According to r2SCAN meta-GGA, AlIn2GaO6 (R3) (remark: doubtful: it includes the strain energy of another functional's geometry) has an energy of mixing from In3GaO6 and Al3GaO6 in the R3 structure of 52.87 meV/atom.
According to MS2, aluminum indium gallium oxide (Al2InGaO6) (No. 146) (remark: doubtful: it includes the strain energy of another functional's geometry) has an energy of mixing from In3GaO6 and Al3GaO6 in the R3 structure of 26.37 meV/atom.